Within PET-OMat-S (machine-learned potential), rhombohedral CoRuSi₂Ge₂ [R-3m] is found to have a lowest optical phonon at the zone centre (negative if imaginary) of 98.22 cm⁻¹.
Within PBEsol, trigonal ordered Sn₀.₂₅Si₁.₇₅GeC [P3m1] (+0.8% biaxial strain in the (0001) plane) is found to have a volume of 16 Å³/atom.
Within rev-vdW-DF2, trigonal NbWMo₂Se₈ [P3m1] (-3% biaxial strain in the (0001) plane, other dimensions held) is found to have a calculated band gap of 0.0 eV.
Within PBEsol, rhombohedral potassium niobium oxide [R3m] (-1% uniaxial strain along [0001]) is found to have a calculated smallest direct gap of 3.249 eV.
tetragonal Al₂NP [P-4m2] was studied in MACE-MPA-0 (machine-learned potential), where its elastic constant C44 equals 79.85 GPa, its Poisson's ratio (Hill average) equals 0.318, its Vickers hardness (empirical estimate) equals 7.934 GPa, its longitudinal speed of sound in a polycrystal equals 8.406 km/s, its transverse speed of sound in a polycrystal equals 4.346 km/s and its elastic Debye temperature equals 590.4 K.
Sc3InN4 [Pm-3m] (at 10 GPa) was studied in HSE06, where its calculated band gap equals 1.2 eV.
Within HSE06@PBE, a 2D sheet of Bi₂Te₂Se (+3% biaxial strain in its plane) is found to have a calculated band gap of 1.3 eV.
Within LDA, cubic ordered Sn₀.₁₂₅Si₀.₈₇₅ [P-43m] is found to have a Vickers hardness (empirical estimate) of 8.746 GPa, a longitudinal speed of sound in a polycrystal of 7.271 km/s, a transverse speed of sound in a polycrystal of 4.309 km/s and an elastic Debye temperature of 515.2 K.
high-temperature clinoenstatite (magnesium metasilicate) [C2/c] (+1% uniaxial strain along [001]) was studied in PBE+D3(BJ), where its calculated band gap equals 4.4 eV. When unstrained MgSiO3 (enstatite, Pbca) is measured, the band gap is 8.8 eV (300 K, normal-incidence specular reflectance).
rock-salt TiN [Fm-3m] (+3% biaxial strain in the (001) plane) was studied in revPBE, where its density of states within about 0.2 eV of the Fermi level equals 0.458 states/eV per atom and its mean Fermi velocity equals 6.611 10⁵ m/s.
Within EAM (force field), orthorhombic W₂Re [Fmmm] (+2% biaxial strain in the (001) plane) is found to have a volume of 15 Å³/atom.
Within PET-OMat-S (machine-learned potential), monoclinic CeBrCl₂ [Pm] (remark: without LO-TO splitting) is found to have a highest zone-center phonon of 213 cm-1.